Relaxed structures from a DFT study of W on Hf's site near the interface of monoclinic HfO2(001) on amorphous SiO2

They can include metastable forms and reference structures, such as a clean host or a free molecule. Learned potentials proposed many of the starting structures, and made any amorphous part.

A periodic cell (Hf49O178Si39W), relaxed in r2SCAN:
267
Lattice="11.4649 0 0 0.1224 11.5557 0 0 0 26.6217" pbc="T T T"
O 0.524 4.062 0.036
O 10.497 1.821 0.094
O 1.129 6.759 0.149
O 2.875 8.627 0.072
O 7.892 8.769 0.085
O 3.454 11.319 0.073
O 6.204 4.179 0.298
O 2.784 2.296 0.526
O 9.664 5.296 0.502
O 0.575 9.336 0.52
O 7.45 0.222 0.629
Hf 5.671 11.378 0.715
W 3.236 6.726 1.044
O 5.158 7.015 0.999
Hf 9.955 8.996 0.977
Hf 0.788 2.221 1.217
Hf 7.811 4.46 1.243
Hf 9.127 0.759 1.39
Hf 4.772 3.217 1.408
Hf 0.159 5.564 1.547
Hf 2.417 10.088 1.534
Hf 6.727 7.883 1.62
O 1.2 0.303 1.763
O 8.33 2.65 1.803
O 3.672 4.91 1.811
O 5.874 9.701 1.881
O 10.648 7.346 1.98
O 5.491 1.436 2.372
O 7.758 6.141 2.434
O 10.139 10.666 2.389
O 0.947 3.778 2.529
O 3.284 8.319 2.553
O 10.832 1.743 2.732
O 1.784 6.306 2.72
O 8.594 8.648 2.694
O 3.884 10.953 2.746
O 6.331 3.992 2.822
O 3.582 2.851 3.248
O 10.353 5.106 3.203
O 8.163 0.539 3.283
O 1.272 9.74 3.268
O 5.955 7.584 3.537
Hf 0.343 11.551 3.645
Hf 7.161 2.266 3.69
Hf 2.65 4.595 3.697
Hf 9.493 6.966 3.678
Hf 4.867 9.327 3.727
Hf 3.991 1.031 4.024
Hf 10.873 3.348 4.143
Hf 1.783 7.941 4.122
Hf 8.672 10.271 4.077
Hf 6.329 5.672 4.163
O 1.95 0.781 4.39
O 6.659 10.041 4.444
O 8.871 3.032 4.493
O 4.34 5.377 4.486
O 11.239 7.546 4.534
O 5.879 1.297 5.037
O 10.558 10.533 5.031
O 1.321 3.617 5.092
O 8.234 5.914 5.096
O 3.662 8.234 5.145
O 11.16 1.453 5.325
O 4.379 10.711 5.328
O 6.614 3.761 5.383
O 2.062 6.064 5.374
O 8.958 8.372 5.351
O 3.607 2.021 5.904
O 10.509 4.372 5.948
O 1.373 8.959 5.911
O 8.291 11.274 5.922
O 5.969 6.558 6.062
Hf 1.601 1.724 6.275
Hf 8.489 4.044 6.338
Hf 10.857 8.608 6.323
Hf 6.29 10.951 6.287
Hf 3.936 6.344 6.365
Hf 9.912 0.401 6.695
Hf 5.327 2.736 6.712
Hf 3.122 9.642 6.73
Hf 0.783 5.052 6.772
Hf 7.709 7.332 6.773
O 2.144 11.43 7.025
O 8.977 2.223 7.117
O 4.365 4.516 7.128
O 6.716 9.104 7.081
O 11.322 6.844 7.214
O 10.89 10.261 7.629
O 6.221 1.036 7.653
O 1.661 3.341 7.701
O 8.585 5.641 7.757
O 4.015 7.944 7.755
O 0.109 1.279 7.938
O 4.788 10.51 7.92
O 7.026 3.616 7.989
O 2.449 5.91 8.02
O 9.358 8.183 8.015
O 8.84 0.072 8.512
O 4.29 2.422 8.541
O 2.017 9.288 8.494
O 11.163 4.697 8.611
O 6.683 7.026 8.681
Hf 7.92 1.861 8.895
Hf 5.675 8.794 8.931
Hf 1.095 11.101 8.864
Hf 3.326 4.198 8.964
Hf 10.236 6.504 9.054
Hf 4.711 0.585 9.277
Hf 9.387 9.819 9.343
Hf 0.167 2.882 9.361
Hf 7.108 5.195 9.426
Hf 2.5 7.546 9.441
O 2.713 0.241 9.657
O 7.397 9.533 9.708
O 5.099 4.885 9.848
O 9.644 2.429 9.86
O 0.533 7.097 9.903
O 6.598 0.828 10.245
O 11.267 10.115 10.192
O 2.03 3.162 10.295
O 8.972 5.37 10.392
O 4.436 7.721 10.382
O 0.465 0.98 10.533
O 7.338 3.282 10.529
O 5.141 10.22 10.501
O 2.83 5.591 10.622
O 9.691 7.911 10.712
O 4.324 1.599 11.07
O 2.116 8.835 11.093
O 8.973 10.946 11.125
O 11.258 3.857 11.252
Hf 2.317 1.198 11.521
O 6.718 6.102 11.514
Hf 9.22 3.617 11.584
Hf 4.712 5.91 11.618
Hf 7.063 10.453 11.59
Hf 0.116 8.248 11.693
Hf 6.136 2.185 11.787
Hf 10.754 11.529 11.818
Hf 3.858 9.459 11.89
Hf 1.559 4.58 12.023
Hf 8.412 7.02 12.367
O 7.526 8.749 12.354
O 3.028 11.134 12.35
O 5.008 3.841 12.477
O 1.462 6.873 12.554
O 11.006 9.829 12.699
O 9.642 1.648 12.789
O 2.54 2.878 12.841
O 7.214 0.658 12.872
O 7.61 3.065 13.045
O 4.007 7.711 12.999
O 0.699 0.656 13.132
O 9.357 4.931 13.085
O 5.463 10.496 13.077
O 10.483 7.07 13.16
O 3.288 5.389 13.258
Si 3.999 3.088 13.536
O 4.774 1.581 13.612
Si 8.252 1.696 13.641
Si 2.713 6.881 13.578
O 0.483 4.779 13.651
Si 10.593 5.583 13.927
Si 5.031 0.028 14.237
O 8.055 6.929 14.347
O 1.596 9.819 14.252
Si 0.834 11.289 14.45
O 3.893 3.533 15.041
O 10.786 11.037 15.038
O 2.283 7.394 15.057
O 3.933 10.998 15.083
O 8.202 1.668 15.266
O 6.139 0.231 15.384
O 10.406 5.402 15.528
Si 1.585 8.787 15.518
O 8.93 9.136 15.511
O 1.531 0.411 15.696
Si 8.203 7.684 15.747
O 11.493 8.636 15.908
Si 10.329 9.781 15.97
Si 6.887 1.377 16.225
Si 2.896 11.103 16.301
O 5.992 2.731 16.419
O 6.748 7.879 16.407
Si 4.601 3.579 16.478
O 2.407 9.587 16.68
O 4.784 5.15 16.796
O 9.016 6.929 16.961
Si 10.239 5.881 17.059
O 3.514 2.957 17.488
O 10.213 10.32 17.474
O 3.41 0.303 17.567
O 0.129 6.604 17.569
O 4.543 7.713 17.628
O 7.202 0.783 17.695
Si 6.047 8.334 17.772
Si 4.175 6.154 17.918
O 6.271 9.923 17.866
O 2.592 5.982 18.079
O 9.993 4.707 18.194
Si 3.061 1.683 18.353
O 1.482 1.699 18.664
Si 7.013 11.089 18.711
Si 1.19 6.38 18.757
Si 10.047 10.576 19.045
O 6.599 7.725 19.189
O 4.911 5.701 19.284
O 10.719 0.371 19.426
O 8.45 10.669 19.356
O 1.359 7.725 19.62
O 3.954 1.743 19.682
Si 10.687 4.392 19.658
O 0.632 5.194 19.707
Si 0.361 1.473 19.817
O 10.994 2.842 19.947
O 10.747 9.373 19.884
O 5.947 11.417 19.88
Si 6.09 6.468 20.069
O 7.337 5.489 20.314
O 1.805 10.151 20.432
Si 0.73 8.927 20.471
Si 4.799 0.81 20.684
O 9.76 4.865 20.901
O 1.161 1.028 21.178
O 5.79 1.755 21.527
Si 8.299 5.042 21.532
O 5.433 6.851 21.516
O 3.657 0.011 21.551
Si 2.173 11.265 21.568
O 5.139 4.228 22.019
O 0.552 8.49 22.027
O 7.694 3.638 22.134
Si 6.197 3.046 22.382
Si 5.017 5.736 22.614
O 8.303 6.224 22.666
O 1.679 10.64 23.003
O 3.566 5.933 23.252
Si 0.726 9.35 23.386
O 6.048 2.53 23.918
O 6.037 5.806 23.865
O 10.742 9.798 23.923
Si 7.408 6.62 23.975
O 7.077 8.174 24.226
O 10.127 0.684 24.328
O 11.252 2.966 24.395
O 1.725 4.689 24.393
O 8.255 10.406 24.499
O 3.539 1.48 24.601
O 1.331 8.442 24.578
Si 3.217 5.197 24.657
O 10.713 5.49 24.73
Si 9.787 10.751 24.795
Si 4.821 2.463 24.944
O 4.157 3.935 25.031
Si 0.327 4.343 25.052
Si 11.099 1.595 25.197
O 8.162 6.052 25.294
Si 7.244 9.405 25.29
O 1.137 1.061 25.661
O 5.919 10.194 25.721
Si 9.706 6.222 25.758
O 3.406 6.212 25.877
Si 2.769 1.101 25.982
O 10.157 7.734 25.98
Si 1.355 8.265 26.18
O 5.237 1.842 26.396
O 9.951 10.74 26.413

A periodic cell (Hf49O178Si39W, charge +1, net moment 1 μB), relaxed in r2SCAN:
267
Lattice="11.4649 0 0 0.1224 11.5557 0 0 0 26.6217" pbc="T T T"
O 2.912 8.59 0.048
O 10.508 1.83 0.086
O 0.537 4.077 0.061
O 7.969 8.812 0.084
O 3.468 11.311 0.08
O 6.12 4.237 0.306
O 1.303 6.705 0.255
O 2.792 2.298 0.506
O 9.639 5.283 0.524
O 0.62 9.287 0.509
O 7.463 0.258 0.583
Hf 5.697 11.398 0.662
W 3.533 6.798 0.849
O 5.34 7.167 0.755
Hf 10.006 9.011 0.975
Hf 0.782 2.214 1.222
Hf 7.761 4.489 1.228
Hf 9.129 0.781 1.388
Hf 4.733 3.188 1.364
Hf 2.418 10.085 1.542
O 3.578 5.123 1.637
Hf 0.113 5.557 1.605
Hf 6.845 8.008 1.673
O 1.201 0.292 1.762
O 8.294 2.678 1.788
O 5.893 9.751 1.888
O 10.634 7.345 2
O 5.439 1.459 2.32
O 7.72 6.166 2.419
O 10.136 10.676 2.388
O 0.906 3.751 2.548
O 3.289 8.258 2.485
O 10.808 1.726 2.726
O 8.609 8.665 2.711
O 6.274 4.01 2.806
O 3.851 10.941 2.77
O 1.555 6.215 2.93
O 3.539 2.927 3.16
O 10.285 5.091 3.212
O 8.123 0.546 3.254
O 1.277 9.726 3.262
O 5.894 7.578 3.468
Hf 7.139 2.291 3.68
Hf 9.484 6.964 3.715
Hf 4.839 9.342 3.742
Hf 0.332 11.546 3.652
Hf 2.546 4.628 3.779
Hf 3.952 1.081 3.999
Hf 1.749 7.916 4.13
Hf 8.657 10.302 4.099
Hf 10.833 3.337 4.16
Hf 6.294 5.684 4.166
O 1.93 0.812 4.375
O 4.294 5.392 4.448
O 8.841 3.017 4.499
O 6.643 10.014 4.451
O 11.205 7.551 4.568
O 5.842 1.317 4.996
O 10.542 10.55 5.033
O 1.289 3.64 5.109
O 8.207 5.924 5.093
O 3.633 8.251 5.122
O 11.149 1.465 5.328
O 4.362 10.733 5.328
O 6.591 3.78 5.372
O 2.058 6.071 5.449
O 8.935 8.386 5.364
O 3.578 2.075 5.855
O 10.481 4.38 5.95
O 1.348 8.959 5.912
O 8.265 11.306 5.906
O 5.944 6.589 6.032
Hf 1.582 1.73 6.293
Hf 6.261 10.955 6.293
Hf 8.461 4.054 6.354
Hf 3.921 6.352 6.39
Hf 10.834 8.614 6.352
Hf 9.891 0.415 6.713
Hf 5.305 2.748 6.708
Hf 3.095 9.649 6.732
Hf 0.748 5.061 6.817
Hf 7.686 7.344 6.787
O 2.13 11.443 7.019
O 8.961 2.236 7.123
O 4.359 4.531 7.132
O 6.702 9.121 7.088
O 11.306 6.856 7.241
O 6.196 1.045 7.634
O 10.869 10.272 7.635
O 1.637 3.341 7.706
O 3.993 7.952 7.746
O 8.563 5.648 7.759
O 0.089 1.28 7.941
O 4.767 10.513 7.919
O 7.001 3.62 7.986
O 9.335 8.188 8.026
O 2.437 5.906 8.054
O 8.809 0.075 8.506
O 4.254 2.418 8.514
O 1.999 9.294 8.495
O 11.138 4.701 8.626
O 6.649 7.026 8.669
Hf 7.899 1.87 8.904
Hf 5.653 8.803 8.942
Hf 1.077 11.105 8.878
Hf 3.313 4.202 8.986
Hf 10.213 6.515 9.083
Hf 4.688 0.592 9.281
Hf 0.148 2.882 9.38
Hf 7.085 5.202 9.443
Hf 9.367 9.827 9.359
Hf 2.48 7.551 9.461
O 2.693 0.246 9.656
O 7.379 9.527 9.716
O 9.624 2.428 9.861
O 5.082 4.877 9.859
O 0.518 7.09 9.924
O 6.578 0.834 10.239
O 11.252 10.123 10.195
O 2.014 3.168 10.298
O 8.955 5.374 10.398
O 4.419 7.728 10.38
O 0.449 0.985 10.54
O 7.322 3.286 10.531
O 5.123 10.226 10.505
O 2.823 5.594 10.645
O 9.678 7.916 10.719
O 4.305 1.617 11.058
O 2.101 8.833 11.106
O 8.958 10.95 11.127
O 11.243 3.852 11.26
Hf 2.302 1.201 11.53
O 6.703 6.104 11.51
Hf 9.204 3.613 11.596
Hf 4.696 5.905 11.643
Hf 7.049 10.451 11.601
Hf 0.106 8.24 11.718
Hf 6.119 2.185 11.794
Hf 10.742 11.528 11.833
Hf 3.85 9.456 11.902
Hf 1.544 4.581 12.043
O 3.021 11.135 12.342
Hf 8.401 7.018 12.38
O 7.514 8.748 12.362
O 4.996 3.843 12.491
O 1.457 6.871 12.579
O 10.987 9.825 12.706
O 9.629 1.649 12.789
O 2.529 2.877 12.844
O 7.202 0.657 12.87
O 7.596 3.061 13.045
O 4.006 7.693 12.994
O 0.695 0.652 13.136
O 9.342 4.925 13.09
O 5.452 10.493 13.081
O 10.474 7.058 13.162
O 3.276 5.379 13.284
Si 3.986 3.084 13.549
O 4.768 1.578 13.6
Si 8.24 1.694 13.646
Si 2.711 6.875 13.599
O 0.464 4.77 13.66
Si 10.576 5.574 13.942
Si 5.027 0.03 14.242
O 1.597 9.822 14.258
O 8.072 6.922 14.353
Si 0.837 11.293 14.463
O 10.79 11.037 15.045
O 3.865 3.491 15.062
O 2.299 7.404 15.074
O 3.926 11.003 15.081
O 8.2 1.665 15.267
O 6.137 0.234 15.385
O 10.394 5.387 15.54
Si 1.595 8.797 15.533
O 8.944 9.131 15.518
O 1.535 0.422 15.704
Si 8.223 7.678 15.755
O 11.504 8.635 15.92
Si 10.339 9.78 15.982
Si 6.887 1.377 16.232
Si 2.902 11.118 16.31
O 5.994 2.732 16.418
O 6.758 7.865 16.388
Si 4.602 3.578 16.486
O 2.414 9.602 16.691
O 4.784 5.158 16.753
O 9.036 6.928 16.973
Si 10.252 5.87 17.075
O 3.538 2.977 17.533
O 10.227 10.32 17.485
O 3.433 0.322 17.564
O 0.16 6.577 17.563
O 4.569 7.714 17.641
O 7.205 0.782 17.7
Si 6.079 8.326 17.761
Si 4.209 6.149 17.907
O 6.307 9.913 17.853
O 2.631 5.98 18.098
O 10.01 4.702 18.219
Si 3.087 1.688 18.378
O 1.511 1.689 18.698
Si 7.032 11.079 18.71
Si 1.218 6.362 18.758
Si 10.065 10.571 19.058
O 4.991 5.666 19.24
O 6.669 7.703 19.156
O 10.745 0.357 19.447
O 8.467 10.673 19.364
O 1.364 7.708 19.623
O 3.982 1.727 19.706
Si 10.723 4.378 19.673
O 0.673 5.17 19.705
Si 0.386 1.457 19.845
O 10.757 9.362 19.896
O 5.955 11.378 19.877
O 11.019 2.826 19.972
Si 6.162 6.442 20.026
O 7.404 5.465 20.31
Si 0.739 8.908 20.477
O 1.821 10.125 20.452
Si 4.824 0.776 20.693
O 9.82 4.862 20.932
O 1.18 0.998 21.21
O 5.838 1.702 21.537
Si 8.348 5.015 21.539
O 5.492 6.837 21.465
Si 2.198 11.234 21.585
O 3.804 11.54 21.567
O 5.223 4.198 21.962
O 0.557 8.463 22.035
O 7.756 3.599 22.133
Si 6.255 3.009 22.357
Si 5.056 5.707 22.533
O 8.321 6.184 22.692
O 1.721 10.591 23.027
O 3.563 5.844 23.09
Si 0.756 9.308 23.394
O 6.015 5.82 23.838
O 6.068 2.525 23.906
Si 7.405 6.602 23.974
O 10.79 9.779 23.963
O 7.119 8.166 24.23
O 10.156 0.686 24.317
O 11.327 2.961 24.401
O 1.715 4.786 24.414
Si 3.247 5.203 24.541
O 8.294 10.413 24.492
O 3.553 1.436 24.59
O 1.342 8.361 24.583
O 10.688 5.454 24.752
Si 9.826 10.753 24.793
Si 4.818 2.452 24.897
O 4.117 3.903 24.964
Si 0.345 4.351 25.072
Si 11.124 1.593 25.191
O 8.142 6.053 25.32
Si 7.289 9.404 25.273
O 1.146 1.033 25.673
O 3.599 6.278 25.669
O 5.953 10.175 25.713
Si 9.691 6.199 25.774
Si 2.775 1.085 25.971
O 10.226 7.685 26.016
Si 1.372 8.186 26.179
O 5.24 1.861 26.372
O 9.993 10.749 26.415

A periodic cell (Hf49O178Si39W, charge +2), relaxed in r2SCAN:
267
Lattice="11.4649 0 0 0.1224 11.5557 0 0 0 26.6217" pbc="T T T"
O 10.517 1.833 0.083
O 0.543 4.092 0.061
O 7.976 8.802 0.08
O 3.481 11.34 0.072
O 6.123 4.268 0.32
O 1.356 6.744 0.315
O 2.8 2.318 0.505
O 9.642 5.286 0.524
O 0.635 9.299 0.489
O 7.471 0.249 0.585
Hf 5.709 11.403 0.648
O 5.343 7.17 0.678
W 3.608 6.882 0.832
Hf 10.03 9.012 0.966
Hf 0.786 2.224 1.217
Hf 7.778 4.479 1.231
Hf 9.143 0.771 1.387
Hf 4.748 3.183 1.371
Hf 2.409 10.123 1.503
O 3.61 5.225 1.615
Hf 0.116 5.56 1.612
O 1.208 0.287 1.744
Hf 6.907 8.029 1.708
O 8.3 2.664 1.784
O 5.889 9.727 1.873
O 10.641 7.352 2.015
O 5.427 1.442 2.312
O 3.284 8.113 2.347
O 7.717 6.163 2.414
O 10.153 10.66 2.393
O 0.906 3.746 2.549
O 10.822 1.709 2.724
O 8.602 8.661 2.707
O 6.282 3.991 2.807
O 3.849 10.895 2.766
O 1.534 6.188 2.961
O 3.542 2.941 3.139
O 8.13 0.532 3.248
O 10.278 5.082 3.206
O 1.32 9.701 3.239
O 5.862 7.558 3.416
Hf 7.152 2.28 3.687
Hf 9.488 6.945 3.729
Hf 0.345 11.535 3.657
Hf 2.534 4.619 3.806
Hf 4.874 9.352 3.756
Hf 3.954 1.081 3.996
Hf 1.713 7.894 4.149
Hf 8.677 10.304 4.116
Hf 10.834 3.326 4.168
Hf 6.29 5.665 4.173
O 1.939 0.803 4.361
O 4.293 5.378 4.447
O 6.65 9.995 4.449
O 8.846 3.004 4.502
O 11.199 7.528 4.59
O 5.846 1.313 4.988
O 10.558 10.543 5.032
O 1.287 3.633 5.115
O 8.204 5.919 5.088
O 3.617 8.262 5.06
O 11.16 1.456 5.324
O 4.378 10.737 5.325
O 6.596 3.782 5.372
O 8.938 8.384 5.359
O 2.062 6.067 5.461
O 3.581 2.082 5.833
O 10.482 4.379 5.944
O 1.341 8.944 5.914
O 8.271 11.306 5.897
O 5.939 6.607 6.005
Hf 1.585 1.727 6.302
Hf 6.264 10.957 6.31
Hf 8.463 4.05 6.367
Hf 3.923 6.343 6.396
Hf 10.824 8.608 6.378
Hf 9.896 0.417 6.728
Hf 5.307 2.748 6.715
Hf 3.092 9.648 6.726
Hf 0.744 5.057 6.837
Hf 7.682 7.342 6.796
O 2.134 11.438 7.01
O 8.969 2.235 7.127
O 4.37 4.535 7.135
O 6.709 9.125 7.087
O 11.31 6.854 7.253
O 6.197 1.042 7.63
O 10.869 10.267 7.637
O 1.638 3.333 7.706
O 3.994 7.955 7.716
O 8.561 5.645 7.754
O 0.092 1.271 7.94
O 4.766 10.511 7.914
O 7.001 3.613 7.987
O 9.331 8.184 8.024
O 2.441 5.898 8.058
O 8.804 0.069 8.502
O 4.248 2.412 8.502
O 2.003 9.291 8.488
O 11.135 4.695 8.627
O 6.639 7.02 8.655
Hf 7.899 1.867 8.917
Hf 5.647 8.802 8.947
Hf 1.078 11.098 8.888
Hf 3.313 4.199 8.999
Hf 10.209 6.511 9.098
Hf 4.682 0.59 9.289
Hf 0.146 2.876 9.392
Hf 9.362 9.822 9.373
Hf 7.08 5.2 9.455
Hf 2.473 7.548 9.47
O 2.69 0.246 9.655
O 7.372 9.521 9.717
O 9.623 2.42 9.864
O 5.08 4.867 9.863
O 0.516 7.08 9.932
O 6.574 0.835 10.239
O 11.251 10.124 10.196
O 2.014 3.168 10.3
O 8.955 5.366 10.391
O 4.415 7.727 10.366
O 0.448 0.983 10.542
O 7.322 3.284 10.534
O 5.118 10.227 10.504
O 2.824 5.594 10.651
O 9.676 7.917 10.716
O 4.3 1.621 11.055
O 2.099 8.828 11.104
O 8.954 10.949 11.126
O 11.241 3.846 11.261
Hf 2.297 1.204 11.541
O 6.701 6.104 11.501
Hf 9.201 3.606 11.606
Hf 7.043 10.452 11.608
Hf 4.691 5.899 11.654
Hf 0.102 8.236 11.728
Hf 6.114 2.185 11.802
Hf 10.74 11.529 11.842
Hf 3.849 9.455 11.905
Hf 1.54 4.583 12.055
O 3.016 11.132 12.335
Hf 8.391 7.018 12.395
O 7.508 8.75 12.363
O 4.994 3.847 12.495
O 1.454 6.868 12.586
O 10.98 9.822 12.704
O 9.626 1.65 12.789
O 2.528 2.879 12.85
O 7.201 0.657 12.871
O 7.594 3.059 13.049
O 4.006 7.682 12.984
O 0.695 0.652 13.136
O 9.334 4.929 13.086
O 5.445 10.498 13.081
O 10.465 7.059 13.165
O 3.271 5.376 13.291
O 4.767 1.581 13.598
Si 3.984 3.089 13.56
Si 2.71 6.875 13.606
Si 8.238 1.692 13.653
O 0.453 4.768 13.662
Si 10.565 5.574 13.947
Si 5.026 0.033 14.249
O 1.596 9.826 14.258
O 8.055 6.917 14.356
Si 0.837 11.297 14.47
O 10.787 11.037 15.04
O 3.867 3.495 15.071
O 2.306 7.412 15.076
O 3.921 11.013 15.083
O 8.201 1.664 15.272
O 6.139 0.238 15.386
O 10.377 5.385 15.539
Si 1.596 8.803 15.536
O 8.947 9.122 15.5
O 1.531 0.427 15.708
Si 8.213 7.68 15.758
O 11.505 8.638 15.92
Si 10.335 9.778 15.977
Si 6.887 1.379 16.239
Si 2.9 11.126 16.318
O 5.996 2.735 16.42
O 6.75 7.887 16.385
Si 4.606 3.582 16.496
O 2.414 9.609 16.694
O 4.793 5.161 16.767
O 9.019 6.923 16.974
Si 10.236 5.865 17.077
O 3.541 2.983 17.543
O 10.207 10.317 17.477
O 3.43 0.33 17.571
O 0.144 6.574 17.56
O 4.561 7.72 17.638
O 7.201 0.786 17.707
Si 6.066 8.338 17.76
Si 4.201 6.155 17.909
O 6.287 9.926 17.861
O 2.621 5.981 18.08
O 9.998 4.694 18.215
Si 3.082 1.695 18.385
O 1.505 1.696 18.703
Si 1.209 6.353 18.747
Si 7.025 11.085 18.717
Si 10.054 10.568 19.051
O 6.662 7.712 19.152
O 4.965 5.686 19.258
O 10.742 0.349 19.437
O 8.46 10.672 19.368
O 1.355 7.694 19.622
O 3.971 1.73 19.719
Si 10.719 4.369 19.665
O 0.672 5.153 19.691
Si 0.376 1.452 19.843
O 10.747 9.355 19.884
O 5.956 11.392 19.891
O 11.004 2.818 19.979
Si 6.154 6.455 20.024
O 7.392 5.471 20.303
Si 0.726 8.897 20.464
O 1.813 10.111 20.451
Si 4.811 0.776 20.702
O 9.818 4.867 20.923
O 1.167 0.986 21.211
Si 8.345 5.015 21.52
O 5.504 6.853 21.476
O 5.807 1.706 21.567
Si 2.187 11.223 21.58
O 3.792 11.531 21.572
O 5.218 4.215 21.986
O 0.534 8.452 22.026
O 7.752 3.6 22.116
Si 6.253 3.019 22.355
Si 5.066 5.728 22.541
O 8.316 6.177 22.687
O 1.711 10.576 23.027
O 3.573 5.875 23.114
Si 0.746 9.293 23.38
O 6.091 2.56 23.92
O 6.008 5.849 23.861
Si 7.414 6.61 23.964
O 10.788 9.763 23.979
O 7.136 8.177 24.22
O 10.172 0.683 24.314
O 11.33 2.966 24.399
O 1.717 4.792 24.42
Si 3.245 5.199 24.534
O 8.296 10.431 24.503
O 3.57 1.474 24.588
O 1.328 8.326 24.565
O 10.693 5.461 24.75
Si 9.834 10.755 24.791
Si 4.841 2.478 24.902
O 4.136 3.934 24.996
Si 0.343 4.353 25.069
Si 11.132 1.596 25.185
O 8.149 6.073 25.32
Si 7.297 9.408 25.265
O 1.159 1.051 25.671
O 3.526 6.281 25.71
O 5.956 10.165 25.715
Si 9.696 6.2 25.773
Si 2.786 1.115 25.96
O 10.256 7.676 26.03
Si 1.381 8.192 26.16
O 5.261 1.876 26.376
O 9.999 10.752 26.418
O 2.935 8.629 26.603
